{"compound": "rock-salt NbC", "space_group": "Fm-3m", "system": "at 600 K", "method": "r²SCAN", "cubic force at classical thermal amplitudes (% of harmonic)": 18, "four-phonon percentage of the total scattering rate of heat-carrying phonons": 69, "coherence contribution to lattice thermal conductivity in percent": 0.00}